DFT results

crystal & space group & case & functional & remark & ¹⁷O C$_{Q}$ [MHz] & N↑ − N↓ in the atom's Voronoi cell [electrons] \\
\hline
o-HfO$_{2}$ & Pca2$_{1}$ & hafnium-site indium (InHf), charge 0, spin 1/2, about C1 symmetry, nucleus: O with 3 Hf at 2.05 to 2.15 Å, 4.92 Å from the atom with the most spin & r2SCAN on HSE06 geometries & a lower, rearranged state exists; the electron may be partly the host's own & 0.95 & 0.037 \\